reaction W((CH3)3CN)2(N(CH3)2)2(g) → W(s) + 2 CH3C(CH2)CH3(g) + 4 HCN(g) + 5 H2(g) / optB88-vdW//rev-vdW-DF2 (remark: this method missed its lab check, putting depositions too far uphill) / electronic reaction energy 9.24 eV / reaction free energy with each gas at 1 bar (200 °C) 0.88 eV / reaction free energy with each gas at 1 bar (300 °C) -0.55 eV / reaction free energy with each gas at 1 bar (400 °C) -1.99 eV